First-principles data

Task: estimate the DD-PBE0 on HSE06 geometries result for Mg on Al's site next to a vacancy of Al in wurtzite AlN [P63mc] (charge -1, spin 3/2, about Cs symmetry, nucleus: N with 3 Al at 1.84 Å, 3.23 Å from the atom with the most spin).
Answer: ¹⁴N isotropic hyperfine coupling constant 9.24 MHz, ¹⁴N anisotropic hyperfine constant b (A∥ = a + 2b) 5.51 MHz, C_Q(¹⁴N) 2.04 MHz and Voronoi atomic spin population ρ 0.351 electrons

Q: What does hybrid DFT (HSE06) give for the (v(Ga)–Mn(Ga)) defect complex in alpha-gallium(III) nitride (charge +2, spin 5/2, about Cs symmetry, nucleus: N with 3 Ga at 1.93 to 1.94 Å, 5.13 Å from the atom with the most spin) (remark: a state with opposed spins is lower; the ground state is unsure)?
A: The ¹⁴N isotropic hyperfine coupling constant is 6.77 MHz, the ¹⁴N anisotropic hyperfine constant b (A∥ = a + 2b) is 7.83 MHz, the C_Q(¹⁴N) is 4.49 MHz, the quadrupolar asymmetry parameter η_Q is 0.02, the Voronoi atomic spin population ρ is 0.876 electrons and the s-orbital spin population in the atom's PAW sphere is 0.023 electrons.

Task: estimate the DD-PBE0 on HSE06 geometries result for Tc(Si) in beta-silicon nitride (charge 0, spin 1/2, about Cs symmetry, nucleus: N with 2 Si at 1.70 to 1.71 Å and 1 Tc at 1.90 Å, 1.9 Å from the atom with the most spin, mean of 2 alike).
Answer: ¹⁴N isotropic hyperfine coupling constant 0.49 MHz, ¹⁴N anisotropic hyperfine constant b (A∥ = a + 2b) 5.14 MHz, C_Q(¹⁴N) -1.52 MHz and Voronoi atomic spin population ρ 0.091 electrons

Task: estimate the hybrid DFT (HSE06) result for the (Mg(B)–Mg(B)) defect complex in cubic boron nitride [F4̄3m] (charge -1, spin 1/2, about C2v symmetry, nucleus: N with 3 B at 1.51 to 1.53 Å and 1 Mg at 1.84 Å, 2.75 Å from the atom with the most spin, mean of 2 alike).
Answer: ¹⁴N isotropic hyperfine coupling constant 5.32 MHz, ¹⁴N anisotropic hyperfine constant b (A∥ = a + 2b) 5.55 MHz, C_Q(¹⁴N) -2.63 MHz, quadrupolar asymmetry parameter η_Q 0.08, Voronoi atomic spin population ρ 0.090 electrons and s-orbital spin population in the atom's PAW sphere 0.003 electrons